Calculated properties

Calculations on the Li_i^{0} defect in Hf2ZrGeO8 [P2/m] (24-atom supercell, referenced to the pure elements) with LAK (remark: doubtful: it includes the strain energy of another functional's geometry) yield a defect formation energy of 0.05 eV.
Calculations on a neutral Ga vacancy in CuAu-ordered InGaP2 [P-4m2] (32-atom cell, from the pure elements) with MACE-MPA-0 (machine-learned potential) yield a defect formation energy of 2.68 eV.
With PBEsol, we obtain for the Na_i^{0} defect in sodium cadmium sulfide Na2Cd3S4 [P-43m] (36-atom supercell, referenced to the pure elements) a defect formation energy of -0.31 eV.
Calculations on the V_Si^{0} defect (site 1 of 3) in ordered Sn0.125Si0.375Ge0.5 [P3m1] (32-atom supercell, referenced to the pure elements) with PET-MAD-S 1.6 (machine-learned potential) yield a defect formation energy of 3.35 eV.